Computed values

* ordered Hf0.5Ti0.5O2 (space group Pmn21), 5 GPa: optB88-vdW directionally averaged hole effective mass (harmonic mean) 1.984 m_0
* SnSi2Ge3 (space group Imm2): RPBE (remark: doubtful: the gap is so narrow that the bands may be inverted) directionally averaged hole effective mass (harmonic mean) 0.059 m_0
* γ-HMnO2: MS2 directionally averaged hole effective mass (harmonic mean) 3.074 m_0, largest single-site spin moment (m_max) 3.546 Bohr magnetons
* CaO2 (space group I4/mmm): PBE+D4 (remark: doubtful) directionally averaged hole effective mass (harmonic mean) 1.998 m_0
* ordered Sc0.5In0.5N (space group R-3m): rev-vdW-DF2 directionally averaged hole effective mass (harmonic mean) 0.403 m_0
* Li8HfO6 (space group R-3), +2% uniaxial strain along [0001]: GLLB-SC directionally averaged hole effective mass (harmonic mean) 1.735 m_0
* ordered Ge0.25Si0.75O2 (space group C2): DFT (PBEsol) directionally averaged hole effective mass (harmonic mean) 2.401 m_0
* β-Si3N4 (space group P63/m): DFT (PBEsol) directionally averaged hole effective mass (harmonic mean) 1.000 m_0
* ordered Hf0.25Ti0.75O2 (space group Pmmm): DFT (PBE) directionally averaged hole effective mass (harmonic mean) 2.488 m_0
* YAlN2 (space group P3m1), -1.6% (0001) biaxial strain: DFT (PBEsol) (remark: doubtful) directionally averaged hole effective mass (harmonic mean) 1.353 m_0
* ZnSiSe3 (space group Cm): optB88-vdW directionally averaged hole effective mass (harmonic mean) 0.537 m_0
* ordered Hf0.25Zr0.5Ti0.25O2 (space group I-42m), [110] axis strained uniaxially by +1.5%: r2SCAN meta-GGA directionally averaged hole effective mass (harmonic mean) 1.735 m_0, strain-induced change in total energy -0.190 meV atom⁻¹, uniaxial normal stress (compression negative) -0.066 GPa